First-principles data

LDA gives YScAg₂ [Fm3̄m] a calculated E_gap of 0.0 eV.
HSE06 predicts that ReCrB₂ [Amm2] has a calculated E_gap of 0.0 eV.